DFT results

At the band alignment in G0W0 (on r²SCAN's bands) level, a (0001) slab of BiAlTeO6 [P312] shows an ionisation energy by G0W0 at the most stable face of 6.33 eV and an electron affinity by G0W0 of 1.74 eV.

At the band alignment in G0W0 (on r²SCAN's bands) level, a (010) slab of MgB2C2 [Pnnm] shows an ionisation energy by G0W0 at the most stable face of 3.44 eV and an electron affinity by G0W0 of 1.08 eV.

At the band alignment in G0W0 (on r²SCAN's bands) level, a (001) slab of NaTl(SO4)2 [C2/m] (remark: about 2.0 eV more on a face of like energy) shows an ionisation energy by G0W0 at the most stable face of 7.94 eV and an electron affinity by G0W0 of 3.03 eV.

According to band alignment in G0W0 (on r²SCAN's bands), a (0001) slab of SrGa2O4 (strontium gallate) [P6322] (remark: from the mean of two faces 0.3 eV apart; a learned potential puts a cut that couldn't be used 0.24 J/m² lower; the crystal distorts in a learned potential) has an ionisation energy by G0W0 at the most stable face of 7.92 eV and an electron affinity by G0W0 of 2.65 eV.

According to band alignment in G0W0 (on r²SCAN's bands), the (0001) surface of MoSeS [P-3m1] (remark: about 0.7 eV less on a face of like energy) has an ionisation energy by G0W0 at the most stable face of 6.05 eV and an electron affinity by G0W0 of 4.84 eV.

According to band alignment in G0W0 (on r²SCAN's bands), a (011) slab of Sr3Ge2B6O16 [P-1] has an ionisation energy by G0W0 at the most stable face of 9.02 eV and an electron affinity by G0W0 of 0.94 eV.

At the band alignment in G0W0 (on r²SCAN's bands) level, a (11-20) slab of Bi6TeO12 [R-3] shows an ionisation energy by G0W0 at the most stable face of 5.91 eV and an electron affinity by G0W0 of 2.09 eV.

According to band alignment in G0W0 (on r²SCAN's bands), a (111) slab of Y3InO6 [Ia-3] has an ionisation energy by G0W0 at the most stable face of 7.60 eV and an electron affinity by G0W0 at the most stable face of 3.07 eV.

At the band alignment in G0W0 (on r²SCAN's bands) level, a (001) slab of scheelite-type CaZnF4 shows an ionisation energy by G0W0 at the most stable face of 11.78 eV and an electron affinity by G0W0 at the most stable face of 1.79 eV.

At the band alignment in G0W0 (on r²SCAN's bands) level, a (001) slab of Ba3Y2O6 [I4/mmm] (remark: about 0.4 eV less on a face of like energy) shows an ionisation energy by G0W0 at the most stable face of 5.56 eV and an electron affinity by G0W0 of 1.18 eV.

According to band alignment in G0W0 (on r²SCAN's bands), a (11-28) slab of Ca3SbBO3 [P63/mmc] (remark: about 1.2 eV less on a face of like energy) has an ionisation energy by G0W0 at the most stable face of 5.12 eV and an electron affinity by G0W0 of 1.46 eV.

According to band alignment in G0W0 (on r²SCAN's bands), a (110) slab of Ga7AlAs8 [F-43m] has an ionisation energy by G0W0 at the most stable face of 5.84 eV and an electron affinity by G0W0 of 4.16 eV.

According to band alignment in G0W0 (on r²SCAN's bands), a (001) slab of KC4ON3H2 [P21/c] has an ionisation energy by G0W0 at the most stable face of 6.60 eV and an electron affinity by G0W0 at the most stable face of -0.44 eV.

According to band alignment in G0W0 (on r²SCAN's bands), a (010) slab of Na2Lu2B2TeO10 [P21/c] has an ionisation energy by G0W0 at the most stable face of 7.66 eV and an electron affinity by G0W0 of 1.46 eV.

At the band alignment in G0W0 (on r²SCAN's bands) level, a (001) slab of TlLaHfO4 [P4/nmm] shows an ionisation energy by G0W0 at the most stable face of 5.11 eV and an electron affinity by G0W0 of 1.63 eV.

According to band alignment in G0W0 (on r²SCAN's bands), the (100) surface of Cd2ZnS3 [Imm2] has an ionisation energy by G0W0 at the most stable face of 7.17 eV and an electron affinity by G0W0 of 4.55 eV.